Simulation summary

We ran LDA on InGa3Al2N6 (Cm) and found that its calculated smallest direct gap is 2.024 eV.

When BiIr2NbS8 (#31) (+2% biaxial strain parallel to (001), zero out-of-plane strain) is calculated with optB88-vdW (remark: doubtful: the gap is so narrow that the bands may be crossed or inverted), the calculated smallest direct gap is 0.208 eV.

When MgV2O6 (#12) is calculated with HSE03, the calculated smallest direct gap is 3.955 eV.

When B2AlP2As (P3m1) is calculated with GW (G₀W₀@PBE), the calculated smallest direct gap is 2.344 eV.

We ran AM05 on InBN2 (#160) (under 10 GPa pressure) and found that its calculated smallest direct gap is 0.909 eV.

We ran PBE on LiYS2 (#166) and found that its calculated smallest direct gap is 2.902 eV.

When Sn2ZrTiO6 (#99) is calculated with mBJ, the calculated smallest direct gap is 2.429 eV.

We ran PBE+D3(BJ) on Mo2S3Te (P3m1) (-1.5% biaxial strain in the (0001) plane) and found that its calculated smallest direct gap is 1.109 eV.